Computed values

With HSE06+D3, we obtain for orthorhombic PbW2O7 (#36) a computed smallest valence-to-conduction band separation at the same k-point of 2.52 eV, a density of 9.12 g/cm³ and a formation energy ΔEcp relative to the most competing phases of 149 meV per atom.

With HSE, we obtain for SnF3 (R-3) a computed smallest valence-to-conduction band separation at the same k-point of 4.74 eV.